Compound & Space group & Method & Magnetic moment per atom [Bohr magnetons per atom] \\
\hline
LiBiO3 & R-3 & DFT (r2SCAN) & 0.00 \\
Li3PS4 & Pmn21 & DFT (r2SCAN) & 0.00 \\
Zr2Rh & P6222 & DFT (r2SCAN) & 0.00 \\
hexagonal Ca2Y3Ge3 & P63/mcm & DFT (r2SCAN) & 0.11 \\
tetragonal Tl2SrF4 & I4/mmm & hybrid DFT (HSE06) & 0.00 \\
cubic KSrIrH6 & F-43m & DFT (r2SCAN) & 0.00 \\
cubic Zr3Ge & Pm-3n & DFT-PBEsol & 0.00 \\
orthorhombic tungsten oxytrichloride & Imm2 & r2SCAN+D4 & 0.00 \\